First-principles data

According to OFR2, AgBiSb2Te4 [I4/mmm] has a density of states within about 0.4 eV of the Fermi level of 0.490 states/eV per atom. According to PBEsol+D3(BJ), Pb substituting for Li in MgLi3 [Pm-3m] (1 in 24) has a density of states within about 0.4 eV of the Fermi level of 0.436 states/eV per atom.